{"compound": "extra oxygen atom in an interstitial position near the SiO2/SiC(11-20) boundary (4H polytype)", "system": "on the a-SiO2 side, 1.0 Å from interface 2, bonds to Si: 2 at charge +2, 2 at charge -2", "method": "HSE06 hybrid DFT", "remark": "one site in one model; includes a wider rearrangement of the stack; its rebonding leaves an atom further out short of a bond; the defect moves or rebonds away from this site; its depth differs with its charge; this method missed its lab check", "effective correlation energy U (charge 0) [eV]": 1.08}
{"compound": "interstitial H near the a-La2O3/a-SiO2 interface", "system": "4.0 Å inside a-La2O3 from interface 1, coordinated by 1 O (q = +2) or 2 La (q = -1)", "method": "r2SCAN meta-GGA", "remark": "one site in one model; the H stays a proton, with its electrons on the stack's own atoms; not converged with the cell's size; a charge may be bound only by the small cell; its depth differs with its charge; the same calculation in HSE06 missed its lab check", "effective correlation energy U (charge +1) [eV]": 3.13}